compound	symmetry	system	functional	remark	result
gas-phase dissociative ionization e⁻ + Co(CO)(NO)(PMe3) → Co(CO)(NO)⁺ + PMe3 + 2 e⁻	-	-	r²SCAN-D4//ωB97X-D3(BJ)	not checked against measurements	0 K thermochemical threshold energy 9.75 eV
cleavage of the Si–O bond by H3PO4 in water for the Si(OH)3-OSiH3 cluster model of SiO2	-	no further explicit waters, etchant at 1 mol/L, associative path	ωB97M-V/C-PCM//B3LYP-D4	this method missed its lab check; the change with temperature is unreliable	log10 of the Eyring rate constant per bond (s⁻¹) at 80 °C and 1 M etchant 0.0; log10 of the Eyring rate constant per bond (s⁻¹) at 160 °C and 1 M etchant 0.6
(-111)-oriented monoclinic HfO2 after surface hydroxylation (2.3 × 10¹⁴ terminal and 2.3 × 10¹⁴ bridging OH groups/cm²)	-	surface O atom (bonded to H and Hf, and to Hf of the adsorbate; 0.2 Å above the adsorbate-free surface's top heavy atom) beside intact adsorbed Hf(OtBu)4, surface coverage 0.57 nm⁻²	HSE06 ΔSCF on r²SCAN+rVV10 geometries	its lab check passed, but had no case like this	O 1s binding energy (referenced to the vacuum level of the adsorbate-free surface, calibrated to one measured line) 536.79 eV; O 1s CLS relative to the substrate component 1.59 eV
second transition state in the aqueous cleavage of the Hf-O bond of Hf(OH)3-OZr(OH)3 (a cluster model of doped or mixed HfO2) by HCl	-	3 further explicit waters, etchant at 1 mol/L, its parts already together, a path on which the metal first binds the new group; at this point: Hf-O breaks	ωB97M-V/SMD//B3LYP-D4	-	Wiberg bond order between the central Hf and the leaving O 0.09
ZnO	-	sulfur on the oxygen site adjacent to a zinc vacancy defect, charge +1, spin 1/2, about C1 symmetry, nucleus: Zn with 3 O at 1.95 to 1.96 Å and 1 S at 2.42 Å, 2.42 Å from the atom with the most spin	r²SCAN on HSE06 geometries	-	⁶⁷Zn electric quadrupole coupling e²qQ/h 23.2 MHz; local spin population from Voronoi analysis 0.009 electrons
solid Hf(C16H34N2O2)2 (C16H34N2O2 has SMILES CN(CCN(C)CC([O-])C(C)(C)C)CC([O-])C(C)(C)C)	-	hypothetical P-1 molecular crystal with the packing of its Zr counterpart, primitive cell with Z = 2, disorder represented by an ordered model	rev-vdW-DF2	-	mean Hf-O bond length 2.058 Å; mean Hf-N bond length 2.627 Å; smallest intermolecular H–H separation 2.10 Å; shortest non-bonded C...H distance between molecules 2.71 Å; smallest intermolecular C–C separation 3.46 Å
attack of water on SiF3-OAl(OH)2(H2O) (a cluster representing aluminum silicate) that breaks the Si–O bond in aqueous solution	-	associative mechanism, in pure water, 3 extra water molecules treated explicitly	r²SCAN-D4/SMD//B3LYP-D4	this method missed its lab check; includes the metal's uptake of water; the metal may hold too few waters; forms with a further bridge, which can be much lower, were left out	Gibbs free energy of the product complex relative to the separated reactants at 25 °C -0.3 kJ mol⁻¹
amorphous SiO2 structure of typical density obtained via bond-switching moves	-	one NO molecule, site of lowest insertion energy in one supercell, nearest atom of the unperturbed glass 3.14 Å from its center, tightest contact N–O 3.05 Å, thermal motion neglected	r²SCAN+rVV10	the glass is a bond-switching model; the search can miss sites where the gas takes an electron or reacts	net Bader charge on the molecule -0.01 e; fraction of the free-molecule spin retained on the molecule 0.97; molecular bond length 1.164 Å; displacement of the most displaced atom of the amorphous host 0.03 Å; distortion energy of the glass matrix 0.00 eV
Ga-Zn-O in the amorphous phase (Ga:Zn at. ratio 5:1)	-	O atom (neighbours Ga at 1.84 Å (which has 3 O), Ga at 1.86 Å (4 O), Zn at 2.04 Å (5 O); 3.13 Å from the defect) at an O vacancy holding one H (charge 0; as H on metal; the missing O was bonded to 3 Ga; nearest metals Ga at 1.5 Å, Ga at 2.9 Å, Ga at 3.1 Å, Ga at 3.2 Å and Ga at 3.3 Å)	LAK on r²SCAN geometries	a learned potential made the glass; this form is never the stable one in HSE06	spin-up minus spin-down s-electron count in the atomic PAW sphere 0.006 electrons; atomic p spin population (PAW sphere) 0.069 electrons
[Ru(H2O)6]²⁺ + C10H12N2O8⁴⁻ ⇌ [Ru(C10H12N2O8)(H2O)]²⁻ + 5 H2O (aq)	-	ligand, in any protonation state: ethylenediaminetetraacetate	r²SCAN-D4/SMD//B3LYP-D4 with no outer waters	the same calculation in ωB97M-V/SMD missed its lab check; the method's mean absolute error on like measurements is 10.1 log units	binding constant expressed as log10 K at 25 °C 58.8
gas-phase dissociation YCp2(SiH3) → YCp2 + SiH3	-	-	B2GP-PLYP-D3(BJ)//ωB97X-D3(BJ)	not checked against measurements	bond dissociation energy D_0 2.86 eV
Pt cluster of 5 atoms on β-Si3N4(10-10) carrying 4.5 NH2/nm² and 4.5 NH/nm²	-	unreacted with the surface	r²SCAN+rVV10	this method missed its lab check; may include a change of the surface itself; an atom lies within the surface; a lower flat form between the capping groups may have been missed; the flat form isn't level	heaped or upright form energy, taken relative to the flat-lying form 0.06 eV
the reaction SiH3CH3* → SiH2CH3* + H* on Si/Ti-terminated C54-TiSi2(131) (axes a < b < c)	-	-	harmonic transition-state theory on r²SCAN+rVV10//rev-vdW-DF2	the same calculation in rev-vdW-DF2 missed its lab check on barriers	log10(k1/s⁻¹), forward step, T = 200 °C 12.4; log10(k1/s⁻¹), forward step, T = 300 °C 12.4; log10(k1/s⁻¹), forward step, T = 400 °C 12.5; log10 of the site-normalized backward rate constant in s⁻¹ at unit coverages, 300 °C 6.6; log10 γ at 300 °C, γ = reaction probability per gas-surface collision 0.0
Ti2AlC	P63/mmc, no. 194	sodium interstitial	RPBE on r²SCAN geometries	not checked against measurements; a structure wasn't relaxed in its final electronic state; it pushes an atom of Al off its site	heat of solution of Na from bulk sodium 3.49 eV
interstitial O in amorphous Ga2O3	-	at a site where it rests at charge 0 as a peroxide ion, with O bonded to Ga at 2.14 Å, Ga at 2.16 Å, and O bonded to Ga at 1.84 Å	HSE	a learned potential made the glass; not checked against measurements, and a related check on crystals missed; a single hole may be bound too weakly; one site in one model; a lower form of another sort isn't counted	effective Hubbard correlation energy U of the defect -1.20 eV
Co2PdTa4Se12	C2/m, no. 12	r2SCAN-relaxed structure, b < a < c	HSE	without dispersion, so weakly bound layers or chains may lie too far apart; its Fermi surface is small, so slight doping could change this greatly; this method found a gap on its coarse mesh, which may be false	ρ·λ (constant-MFP model, with ρ taken as 3/Tr σ) 178 ×10⁻¹⁶ Ω m²
Pca2₁ Hf0.5Zr0.5O2 with 6.25% Mg on cation sites, compensated by vacancies on 3.12% of O sites	-	biaxially strained (-2%) (111) film, one Hf15Zr15Mg2O62 special quasi-random supercell, monodomain state, direction 1 the long axis and direction 3 the polar axis, with P measured from fluorite	r²SCAN+rVV10	not checked against measurements	clamped-film piezoelectric coefficient d33,f along the film normal -3.48 pm/V
a-InGaZnO4 (cooling rate 3 K/ps)	-	O atom (bonded to 2 Ga and 1 Zn; 2.69 Å from the defect) at an O vacancy holding one H (charge -1; as H on metal; the missing O was bonded to 1 In, 1 Ga and 1 Zn; nearest metals Ga at 1.6 Å, In at 1.9 Å, Zn at 1.9 Å, Ga at 3.2 Å and In at 3.5 Å)	r²SCAN	such values missed their lab check; a learned potential made the glass; metals trap two of the electrons, and in HSE06 such forms are almost never as stable as charge +1; includes a lasting rearrangement of the glass	nuclear quadrupole coupling constant C_Q of ¹⁷O 5.84 MHz; quadrupole asymmetry parameter η 0.58
perovskite SrHfO3:Bi,Li (1 Bi_Sr + 1 Li_Sr per 8 f.u.)	-	unstressed, most stable arrangement identified, Pm space group, pseudo-cubic notation with a ≤ b ≤ c	DFT-LDA	not checked against measurements	length of lattice vector a 4.012 Å; lattice parameter b 4.020 Å; c-axis length 4.042 Å; volume per formula unit 65.19 Å^3; mean interoctahedral B–X–B bond angle 153.5 deg; maximum lattice angle deviation from 90° 0.8 deg
outward diffusion of N at the Si-terminated NiSi2(111) surface	-	the most weakly bound atom of an adsorbed layer of 5.9 N atoms/nm² (3 per cell), with the others left on the surface, from its most stable site 2.58 to 5.16 Å deep to that up to 2.58 Å deep	BEEF-vdW on rescaled rev-vdW-DF2 geometries	not checked against measurements; the layer reconstructs the surface, and other reconstructions may be lower; a whole plane shifted sideways, so it may depend on the slab's size; not the effective barrier, as the route passes a lower minimum that would trap the atom	energy of the saddle point relative to the starting site, without zero-point energy 0.39 eV
gaseous Ir(MeCp)	-	name: (methylcyclopentadienyl)iridium	binary-encounter-Bethe (BEB) theory on G0W0 levels//ωB97X-D3(BJ)	not checked against measurements	peak value of the total electron ionisation cross-section Q_ion 24.5 Å²; electron energy at the ionization cross section maximum 67 eV
amorphous Ga-Zn oxide (Ga:Zn = 1:2)	-	Zn atom (bonded to 4 O at 1.90 to 2.08 Å), defect-free, quenched sample 7	r²SCAN	such values missed their lab check; a learned potential made the glass; the sign means little, as η is near 1	QCC C_Q for Zn-67 -15.6 MHz; quadrupole asymmetry parameter η 0.93
reaction of [Ir(H2O)6]³⁺ with C6H4N3⁻ in water to give [Ir(C6H5N3)(OH)(H2O)4]²⁺ and H2O	-	ligand, in any protonation state: benzotriazole	LC-ωPBE-D3(BJ)/SMD//B3LYP-D4 with no outer waters	the same calculation in ωB97M-V/SMD missed its lab check; the method's mean absolute error on like measurements is 10.4 log units	binding constant expressed as log10 K at 25 °C 26.2
InP	-	phosphorus antisite on the indium site adjacent to a phosphorus antisite on the indium site, charge +1, spin 1/2, about C1 symmetry, nucleus: P with 1 P at 2.23 Å and 3 In at 2.59 to 2.64 Å, 4.1 Å from the atom with the most spin	HSE	this charge is never the stable one; the isotropic part lacks core polarization	smallest-magnitude principal value of the ³¹P hyperfine tensor 64.5 MHz; median-magnitude eigenvalue of A(³¹P) 69.3 MHz; largest-magnitude principal value of the ³¹P hyperfine tensor 127 MHz